rev-vdW-DF2//r2SCAN+rVV10 predicts that the etch step (*O)2SiF2 + HF(g) + H2O(g) → (*O)SiF3 + *OH + H2O(g) (HF breaking the Si-O back bond, with H2O as the proton's relay) on a-SiO$_{2}$, surface OH number density = 4.1 per nm² (site with one Si atom initially bonded to two F (1.58, 1.58 Å) and two O (1.59, 1.61 Å), 1.45 nm² surface cell) (remark: not checked against measurements; one patch of a glass that a learned potential made; one site of one small amorphous model; the reference surface relaxed to a lower form; the surface is metastable, as it has a lower form) has a ΔE$_{co}$-ads of the two molecules prior to reaction (negative means binding) of -1.22 eV, an energy of reaction between the separated reactants and the separated products of -0.30 eV, a ΔE$_{rxn}$ (separated reactants → separated products, most favourable site found) of -0.53 eV and a ΔE from separated reactants to adsorbed products, prior to desorption of -0.99 eV.